Calculated properties

Task: estimate the HSE06, with r2SCAN's spin-orbit correction result for Al2MoO6 (space group P4_2/mnm).
Answer: calculated photodiode band gap 2.21 eV

Q: What does HSE06, with r2SCAN's spin-orbit correction give for PbBi2Se4 (space group R-3m) (wavelength: 1000, thickness: 2500, diameter: 30, bias: 5, gap: HSE06, bands: semilocal)?
A: The calculated photodiode band gap is 0.27 eV.

Q: What does HSE06, without spin-orbit coupling give for Mg4ZnO5 (space group C2/m)?
A: The calculated photodiode band gap is 5.40 eV.

Task: estimate the HSE06, with r2SCAN's spin-orbit correction result for Ba4BiAsO (space group I4mm).
Answer: calculated photodiode band gap 0.75 eV

Q: What does HSE06, without spin-orbit coupling give for c-elemental silicon?
A: The calculated photodiode band gap is 1.14 eV.

Task: estimate the HSE06, without spin-orbit coupling result for ZnSc2S4 thiospinel.
Answer: calculated photodiode band gap 1.57 eV

Task: estimate the HSE06, with r2SCAN's spin-orbit correction result for ruarsite (RuAsS) (wavelength: 355, thickness: 2000, diameter: 50, bias: 3, gap: HSE06, bands: semilocal).
Answer: calculated photodiode band gap 1.56 eV

Q: What does HSE06, with r2SCAN's spin-orbit correction give for AlICl2 (space group C2/m)?
A: The calculated photodiode band gap is 4.67 eV.

Task: estimate the HSE06, without spin-orbit coupling result for SiS2 (silicon(IV) sulfide) (space group P2_1/c).
Answer: calculated photodiode band gap 4.12 eV

Q: What does HSE06, with r2SCAN's spin-orbit correction give for Sn3WO6 (space group C2/c)?
A: The calculated photodiode band gap is 2.63 eV.

Q: What does HSE06, with r2SCAN's spin-orbit correction give for ZnIn2TeSe3 (space group P2/m)?
A: The calculated photodiode band gap is 1.30 eV.

Q: What does HSE06, without spin-orbit coupling give for monoclinic scandium oxide fluoride (space group P2_1/c)?
A: The calculated photodiode band gap is 6.40 eV.

Task: estimate the HSE06, with r2SCAN's spin-orbit correction result for Ba2MgO3 (space group C2/c).
Answer: calculated photodiode band gap 5.07 eV

Q: What does HSE06, without spin-orbit coupling give for Mg2ZnO3 (space group P-3m1)?
A: The calculated photodiode band gap is 4.97 eV.

Q: What does HSE06, with r2SCAN's spin-orbit correction give for Hg3MoO6 (space group P-1) (wavelength: 250, thickness: 2000, diameter: 50, bias: 3, gap: HSE06, bands: semilocal)?
A: The calculated photodiode band gap is 2.43 eV.

Q: What does HSE06, without spin-orbit coupling give for MgB9N (space group R-3m)?
A: The calculated photodiode band gap is 2.39 eV.

Task: estimate the HSE06, with r2SCAN's spin-orbit correction result for wurtzite zinc telluride.
Answer: calculated photodiode band gap 1.91 eV

Q: What does HSE06, with r2SCAN's spin-orbit correction and a shift set by hand give for La3BiS6 (space group R-3) (wavelength: 405, thickness: 500, diameter: 20, bias: 1.2, gap: HSE06, bands: semilocal, shift: 0.39) (remark: with an input set by hand)?
A: The calculated photodiode band gap is 2.81 eV.

Task: estimate the HSE06, with r2SCAN's spin-orbit correction result for Cs2SbBr5 (space group I4mm).
Answer: calculated photodiode band gap 3.24 eV

Q: What does HSE06, with r2SCAN's spin-orbit correction give for RbSb2Se4 (space group P-1)?
A: The calculated photodiode band gap is 1.57 eV.

Q: What does HSE06, with r2SCAN's spin-orbit correction give for In6S7 (hexaindium heptasulfide) (space group P2_1/m)?
A: The calculated photodiode band gap is 0.69 eV.

Q: What does HSE06, with r2SCAN's spin-orbit correction give for K2CeCu2S4 (space group C2/m)?
A: The calculated photodiode band gap is 1.29 eV.

Q: What does HSE06, with r2SCAN's spin-orbit correction give for Cu2ZnSiSe2S2 (space group C2) (wavelength: 470, thickness: 400, diameter: 20, bias: 0.8, gap: HSE06, bands: semilocal)?
A: The calculated photodiode band gap is 2.41 eV.

Task: estimate the HSE06, without spin-orbit coupling result for CaB2C6 (space group Amm2) (wavelength: 850, thickness: 800, diameter: 10, bias: 2.8, gap: HSE06, bands: hse06).
Answer: calculated photodiode band gap 0.94 eV

Task: estimate the HSE06, without spin-orbit coupling result for chalcopyrite magnesium silicon diphosphide (space group I-42d).
Answer: calculated photodiode band gap 1.99 eV

Q: What does HSE06, with r2SCAN's spin-orbit correction give for BaAl2Se2S2 (space group Cccm)?
A: The calculated photodiode band gap is 4.29 eV.

Q: What does HSE06, with r2SCAN's spin-orbit correction give for Cs4In2S5 (space group P-1)?
A: The calculated photodiode band gap is 3.28 eV.

Q: What does HSE06, with r2SCAN's spin-orbit correction and a shift set by hand give for CuHg2AlS4 (space group I-4) (wavelength: 940, thickness: 600, diameter: 5, bias: 1.2, gap: HSE06, bands: hse06, shift: -0.11) (remark: with an input set by hand)?
A: The calculated photodiode band gap is 1.24 eV.

Q: What does HSE06, with r2SCAN's spin-orbit correction give for MgIn2SnN4 (space group I-42m)?
A: The calculated photodiode band gap is 1.31 eV.

Q: What does HSE06, with r2SCAN's spin-orbit correction give for InSbS3 (space group Pnma)?
A: The calculated photodiode band gap is 2.01 eV.

Q: What does HSE06, without spin-orbit coupling give for KSc(SO4)2 (space group C2/m) (wavelength: 160, thickness: 2000, diameter: 80, bias: 5, gap: HSE06, bands: semilocal)?
A: The calculated photodiode band gap is 6.50 eV.

Q: What does HSE06, without spin-orbit coupling give for Ho2S3 (space group Pnma) (remark: 4f levels left out)?
A: The calculated photodiode band gap is 1.17 eV.